Computed values

1. CN (No. 58), -1% uniaxial strain along [010]: DFT (PBEsol) total energy per atom referenced to zero strain 0.899 meV per atom, longitudinal stress in uniaxial tension (+) or compression (−) -4.765 GPa
2. Al2PSb (No. 156), +3% uniaxial strain along [11-20]: r2SCAN meta-GGA total energy per atom referenced to zero strain 6.938 meV per atom, longitudinal stress in uniaxial tension (+) or compression (−) 2.950 GPa
3. GePTe3 (No. 148), +3% biaxial strain in the (0001) plane, other dimensions held: vdW-DF3-opt2 total energy per atom referenced to zero strain 13.61 meV per atom, mean in-plane stress σ∥ (positive = tensile) 2.351 GPa
4. TaIrGe (F-43m), -2% biaxial strain in the (110) plane: DFT (PBEsol) total energy per atom referenced to zero strain 16.45 meV per atom, mean in-plane stress σ∥ (positive = tensile) -7.730 GPa